uncovered (110) face of molybdenum, surface Mo atom (bonded to 10 Mo, and to Br of the adsorbate; level with the adsorbate-free surface's top heavy atom; one of 4 alike) beside intact adsorbed HfBr4, adsorbed at a surface density of 0.89 × 10¹⁴ per cm² by PBEsol ΔSCF on r2SCAN+rVV10 geometries (remark: its lab check passed, but had no case like this; partly dissociated, with a bond stretched by over 18%) => Mo 3d5/2 binding energy (referenced to the Fermi level, calibrated to one measured line) 227.68 eV, Mo 3d5/2 core-level shift with respect to the substrate line -0.22 eV